amorphous indium zinc oxide with an atomic In:Zn ratio of 1:3, Zn atom (with a share of the trapped electrons; neighbours O at 2.01, 2.02 and 2.05 Å; nearest metal In at 2.70 Å; 1.18 Å from the defect) at an O vacancy (charge 0; the missing O was bonded to 2 In and 1 Zn; nearest metals Zn at 1.2 Å, In at 1.9 Å, In at 2.1 Å, Zn at 3.2 Å and Zn at 3.4 Å) by DFT-r2SCAN (remark: such values missed their lab check; a learned potential made the glass) -> nuclear quadrupole coupling constant C_Q of ⁶⁷Zn -15.5 MHz, asymmetry parameter of the nuclear quadrupole interaction 0.34
amorphous Ga-Zn oxide (Ga:Zn = 1:5), Zn atom (bonded to 4 O; 3.03 Å from the defect) at an O vacancy holding one H (charge +1; as H on metal; the missing O was bonded to 4 Zn; nearest metals Zn at 1.8 Å, Zn at 1.9 Å, Zn at 2.6 Å, Zn at 2.7 Å and Zn at 3.1 Å) by HSE06 on r2SCAN geometries (remark: such values missed their lab check; a learned potential made the glass) -> nuclear quadrupole coupling constant C_Q of ⁶⁷Zn 22.7 MHz
amorphous mixed oxide of indium, gallium and zinc in the atomic proportions 1:4:1, Zn atom (bonded to 3 O; to 4 O without the defect; 3.62 Å from the defect) at interstitial H (charge -1; as H on metal; nearest metals Zn at 1.8 Å, In at 1.9 Å, Ga at 2.9 Å, Zn at 2.9 Å and In at 3.1 Å) by HSE06 on r2SCAN geometries (remark: such values missed their lab check; a learned potential made the glass; usually not the lowest form at this charge) -> nuclear quadrupole coupling constant C_Q of ⁶⁷Zn -49.1 MHz
amorphous mixed oxide of indium, gallium and zinc in the atomic proportions 1:3:2, Zn atom (bonded to 4 O; to 3 O without the defect; 3.50 Å from the defect) at an O vacancy with one H 2.2 Å away (charge -1; as H on metal; the missing O was bonded to 3 Ga; the metals nearest to the vacant site are Ga at 1.6 Å, Ga at 1.6 Å, Ga at 2.5 Å, Ga at 3.2 Å and Ga at 3.3 Å) by LAK on r2SCAN geometries (remark: such values missed their lab check; a learned potential made the glass; metals trap two of the electrons, and in HSE06 such forms are almost never as stable as charge +1) -> nuclear quadrupole coupling constant C_Q of ⁶⁷Zn 28.6 MHz
amorphous gallium zinc oxide with an atomic Ga:Zn ratio of 5:1, Zn atom (bonded to 4 O; 2.97 Å from the defect) at interstitial H (charge -1; as a hydroxyl; nearest metals Zn at 2.2 Å, Ga at 2.6 Å, Ga at 2.7 Å, Ga at 2.8 Å and Ga at 2.9 Å) by HSE06 on r2SCAN geometries (remark: such values missed their lab check; a learned potential made the glass; metals trap two of the electrons; includes a lasting rearrangement of the glass) -> nuclear quadrupole coupling constant C_Q of ⁶⁷Zn 16.1 MHz
amorphous gallium zinc oxide with an atomic Ga:Zn ratio of 1:1, Zn atom (bonded to 4 O; 2.70 Å from the defect) at interstitial H (charge +1; as a hydroxyl; nearest metals Zn at 2.2 Å, Zn at 2.5 Å, Ga at 2.7 Å, Zn at 2.7 Å and Ga at 2.8 Å) by HSE06 on r2SCAN geometries (remark: such values missed their lab check; a learned potential made the glass; includes a lasting rearrangement of the glass) -> nuclear quadrupole coupling constant C_Q of ⁶⁷Zn -17.0 MHz
amorphous In-Ga-Zn oxide (In:Ga:Zn = 1:3:6), Zn atom (bonded to 4 O at 1.89 to 2.10 Å) (the higher in coupling of 2 such), defect-free, quenched sample 8 by HSE06 on r2SCAN geometries (remark: such values missed their lab check; a learned potential made the glass) -> nuclear quadrupole coupling constant C_Q of ⁶⁷Zn 32.3 MHz
amorphous gallium zinc oxide with an atomic Ga:Zn ratio of 1:2, Zn atom (bonded to 4 O at 1.94 to 2.14 Å), defect-free, quenched sample 4 by HSE06 on r2SCAN geometries (remark: such values missed their lab check; a learned potential made the glass) -> nuclear quadrupole coupling constant C_Q of ⁶⁷Zn -17.7 MHz
amorphous In-Ga-Zn oxide (In:Ga:Zn = 5:1:6), Zn atom (bonded to 4 O; 3.11 Å from the defect) at interstitial H (charge -1; as H on metal; nearest metals Zn at 1.6 Å, In at 2.6 Å, Zn at 2.7 Å, Ga at 3.1 Å and Zn at 3.1 Å) by DFT-r2SCAN (remark: such values missed their lab check; a learned potential made the glass; usually not the lowest form at this charge; includes a lasting rearrangement of the glass) -> nuclear quadrupole coupling constant C_Q of ⁶⁷Zn 18.3 MHz, asymmetry parameter of the nuclear quadrupole interaction 0.60
amorphous indium zinc oxide with an atomic In:Zn ratio of 2:1, Zn atom (bonded to 4 O at 1.92 to 1.98 Å), defect-free, quenched sample 6 by HSE06 on r2SCAN geometries (remark: such values missed their lab check; a learned potential made the glass) -> nuclear quadrupole coupling constant C_Q of ⁶⁷Zn -13.5 MHz
amorphous mixed oxide of indium, gallium and zinc in the atomic proportions 1:1:4, Zn atom (bonded to 4 O; to 5 O without the defect; 3.72 Å from the defect) at interstitial H (charge +1; as a hydroxyl; nearest metals Zn at 2.4 Å, In at 2.5 Å, Zn at 2.5 Å, In at 2.6 Å and Zn at 2.7 Å) by DFT-r2SCAN (remark: such values missed their lab check; a learned potential made the glass; includes a lasting rearrangement of the glass) -> nuclear quadrupole coupling constant C_Q of ⁶⁷Zn 22.5 MHz, asymmetry parameter of the nuclear quadrupole interaction 0.83
non-crystalline InGaZnO4, Zn atom (with a share of the trapped electrons; neighbours O at 1.98 and 2.19 Å; H at 1.70 Å; nearest metal Ga at 2.51 Å; 1.42 Å from the defect) at an O vacancy with one H 2.1 Å away (charge -1; as H on metal; the missing O was bonded to 1 Ga and 2 Zn; the metals nearest to the vacant site are Zn at 1.4 Å, Ga at 1.6 Å, Zn at 2.8 Å, Zn at 3.4 Å and Zn at 3.6 Å) by HSE06 on r2SCAN geometries (remark: such values missed their lab check; a learned potential made the glass; metals trap two of the electrons, and in HSE06 such forms are almost never as stable as charge +1; the sign means little, as η is near 1) -> nuclear quadrupole coupling constant C_Q of ⁶⁷Zn -22.5 MHz, asymmetry parameter of the nuclear quadrupole interaction 1
amorphous mixed oxide of indium, gallium and zinc in the atomic proportions 1:2:1, Zn atom (bonded to 4 O; 2.92 Å from the defect) at an O vacancy with one H 3.9 Å away (charge -1; as H on metal; the missing O was bonded to 2 Ga and 1 Zn; the metals nearest to the vacant site are Ga at 1.3 Å, Ga at 2.1 Å, In at 2.1 Å, Ga at 3.3 Å and Ga at 3.4 Å) by HSE06 on r2SCAN geometries (remark: such values missed their lab check; a learned potential made the glass; metals trap two of the electrons, and in HSE06 such forms are almost never as stable as charge +1) -> nuclear quadrupole coupling constant C_Q of ⁶⁷Zn -25.0 MHz
amorphous indium zinc oxide with an atomic In:Zn ratio of 1:2, Zn atom (bonded to 4 O; 2.41 Å from the defect) at an O vacancy holding two H (charge +2; as one H on metal and a hydroxyl; the missing O was bonded to 2 In and 2 Zn; nearest metals In at 2.1 Å, Zn at 2.1 Å, Zn at 2.4 Å, In at 2.8 Å and Zn at 3.0 Å) by DFT-r2SCAN (remark: such values missed their lab check; a learned potential made the glass; the sign means little, as η is near 1) -> nuclear quadrupole coupling constant C_Q of ⁶⁷Zn -20.4 MHz, asymmetry parameter of the nuclear quadrupole interaction 0.94
amorphous mixed oxide of indium, gallium and zinc in the atomic proportions 1:1:2, Zn atom (bonded to 4 O; 3.67 Å from the defect) at an O vacancy (charge 0; the missing O was bonded to 2 In and 1 Ga; nearest metals Ga at 1.5 Å, In at 1.7 Å, In at 2.2 Å, Ga at 3.3 Å and Ga at 3.5 Å) by HSE06 on r2SCAN geometries (remark: such values missed their lab check; a learned potential made the glass) -> nuclear quadrupole coupling constant C_Q of ⁶⁷Zn 23.3 MHz
amorphous mixed oxide of indium, gallium and zinc in the atomic proportions 2:1:1, Zn atom (neighbours O at 1.94, 2.06 and 2.13 Å; H at 1.61 Å; nearest metal Zn at 2.83 Å; 1.61 Å from the defect) at an O vacancy with one H 2.1 Å away (charge -1; as H on metal; the missing O was bonded to 2 Ga and 1 Zn; the metals nearest to the vacant site are Ga at 1.6 Å, Zn at 1.9 Å, Ga at 1.9 Å, Ga at 2.7 Å and Zn at 3.4 Å) by DFT-r2SCAN (remark: such values missed their lab check; a learned potential made the glass; it may ionize in a larger cell; metals trap two of the electrons, and in HSE06 such forms are almost never as stable as charge +1; the sign means little, as η is near 1) -> nuclear quadrupole coupling constant C_Q of ⁶⁷Zn -33.2 MHz, asymmetry parameter of the nuclear quadrupole interaction 0.93